DFT results

## ScZr2Al (space group P4/mmm), (113) surface
DFT (r2SCAN) results
surface energy σ: 1.8 J/m²